Simulation summary

[HSE06] H interstitial (H_i) near the interface, m-HfO2(001) on a-SiO2, 6.3 Å into the amorphous SiO2 from interface 1, bonded to 1 O at charge +1, bonded to 1 Si at charge -1 (remark: one site in one model; a metastable level; this method missed its lab check): E_t − E_V (+1/0, m-HfO2) = 4.57 eV, depth of the (+1/0) transition level below the m-HfO2 conduction-band edge = 1.11 eV, trap energy E_T − E_V for the +1/0 transition, with respect to the a-SiO2 valence band = 5.13 eV, E_C − E_t (+1/0, a-SiO2) = 2.34 eV